Calculated properties

Calculations on PdFePt2 [Imm2] with EAM (force field) yield a lowest optical phonon at the zone centre (negative if imaginary) of -53.30 cm⁻¹.
Calculations on Si2GeSn [Pmm2] (+3% biaxial strain in the (001) plane) with GFN1-xTB (tight binding) yield a lowest optical phonon at the zone centre (negative if imaginary) of 64.33 cm⁻¹.
Calculations on UNa2O4 [I4/mmm] with PBEsol yield a lowest optical phonon at the zone centre (negative if imaginary) of -47.00 cm⁻¹, a mean electronic relative permittivity of 3.861, a long-wavelength refractive index (mean over directions) of 1.965 and a birefringence (extraordinary less ordinary index) of -0.296.
With MACE-MPA-0 (machine-learned potential), we obtain for SrCu3O4 [P4/mmm] a lowest optical phonon at the zone centre (negative if imaginary) of 86.43 cm⁻¹.
With MACE-MPA-0 (machine-learned potential), we obtain for SnSi4CGe4 [I-4m2] a lowest optical phonon at the zone centre (negative if imaginary) of 42.46 cm⁻¹.
With MACE-MPA-0 (machine-learned potential), we obtain for FeY6As2 [P-62m] a lowest optical phonon at the zone centre (negative if imaginary) of 69.09 cm⁻¹.
With PET-OMat-S (machine-learned potential), we obtain for Pd5Mg [C2/m] a lowest optical phonon at the zone centre (negative if imaginary) of 91.95 cm⁻¹.
Calculations on Ni9PtCo2 [P4/mmm] with MACE-MPA-0 (machine-learned potential) yield a lowest optical phonon at the zone centre (negative if imaginary) of 92.61 cm⁻¹.
With rev-vdW-DF2, we obtain for In2S2Se [R-3m] a lowest optical phonon at the zone centre (negative if imaginary) of -55.37 cm⁻¹.
With MACE-MPA-0 (machine-learned potential), we obtain for Co2IrTi3 [P-3m1] a lowest optical phonon at the zone centre (negative if imaginary) of 51.88 cm⁻¹.
With r2SCAN, we obtain for ordered Ge0.75Si0.25 [P2_1/m] a lowest optical phonon at the zone centre (negative if imaginary) of 60.51 cm⁻¹.
Calculations on SnSc2ZnN4 [Pm] with PET-OMAD-S (machine-learned potential) yield a lowest optical phonon at the zone centre (negative if imaginary) of 100.2 cm⁻¹.
With PET-OMat-S (machine-learned potential), we obtain for TlAg2LiSe2 [P-3m1] a lowest optical phonon at the zone centre (negative if imaginary) of 25.34 cm⁻¹.
Calculations on Pd2PtCo [Pmmm] with MACE-MPA-0 (machine-learned potential) yield a lowest optical phonon at the zone centre (negative if imaginary) of 94.19 cm⁻¹.
With HSE06, we obtain for GaAu3Ca2 [R-3m] a lowest optical phonon at the zone centre (negative if imaginary) of 37.54 cm⁻¹.
With PBEsol, we obtain for ZnTlGaSe2Te2 [C2] a lowest optical phonon at the zone centre (negative if imaginary) of 44.73 cm⁻¹.
With PET-OMAD-S (machine-learned potential), we obtain for Cd2Ag2ScLaAs4 [P3m1] a lowest optical phonon at the zone centre (negative if imaginary) of 14.74 cm⁻¹.
Calculations on Sn6AgNi [R-3] with PET-OMat-S (machine-learned potential) yield a lowest optical phonon at the zone centre (negative if imaginary) of 31.91 cm⁻¹.
Calculations on Hg4Mg2Se4TeS [Cm] with PET-OMat-S (machine-learned potential) yield a lowest optical phonon at the zone centre (negative if imaginary) of 22.51 cm⁻¹.
With r2SCAN+D3(BJ), we obtain for C4H6N4O4 [R-3] (pressurized to 6 GPa) a lowest optical phonon at the zone centre (negative if imaginary) of 56.79 cm⁻¹.
With r2SCAN+D3(BJ), we obtain for C20H10N2 [P-1] (pressurized to 6 GPa) a lowest optical phonon at the zone centre (negative if imaginary) of 67.00 cm⁻¹.
With rVV10, we obtain for C4H8N10O8 [P-1] a lowest optical phonon at the zone centre (negative if imaginary) of 49.56 cm⁻¹.
With PET-OMat-S (machine-learned potential), we obtain for Cd2Hg5Te7 [R-3m] a lowest optical phonon at the zone centre (negative if imaginary) of -57.95 cm⁻¹.
Calculations on AgLi3F6 [R3] with SevenNet-0 (machine-learned potential) yield a lowest optical phonon at the zone centre (negative if imaginary) of 112.8 cm⁻¹.
With GFN1-xTB (tight binding), we obtain for an atomically thin sheet of TiS2 a lowest optical phonon at the zone centre (negative if imaginary) of 193.9 cm⁻¹.
Calculations on AsGaO2S [P4mm] with PBEsol yield a lowest optical phonon at the zone centre (negative if imaginary) of -172.8 cm⁻¹, a mean electronic relative permittivity of 8.977, a long-wavelength refractive index (mean over directions) of 2.996 and a birefringence (extraordinary less ordinary index) of -0.615.
Calculations on CaCePd2As2 [P-3m1] with PET-OMat-S (machine-learned potential) yield a lowest optical phonon at the zone centre (negative if imaginary) of 69.06 cm⁻¹.
Calculations on PtLaCd2 [Cmcm] with PBEsol yield a lowest optical phonon at the zone centre (negative if imaginary) of 59.59 cm⁻¹.
With r2SCAN, we obtain for PdV3N [Pm-3m] a lowest optical phonon at the zone centre (negative if imaginary) of 163.5 cm⁻¹.
With PBEsol, we obtain for ordered Cd0.75Zn0.25S [P-43m] a lowest optical phonon at the zone centre (negative if imaginary) of 54.40 cm⁻¹ and a birefringence (extraordinary less ordinary index) of 0.000.
With PET-OMat-S (machine-learned potential), we obtain for SrZn2Au2Al2 [R-3m] a lowest optical phonon at the zone centre (negative if imaginary) of 28.21 cm⁻¹.
Calculations on PdPt3GeSi3 [R3m] with PET-OMat-S (machine-learned potential) yield a lowest optical phonon at the zone centre (negative if imaginary) of -57.55 cm⁻¹.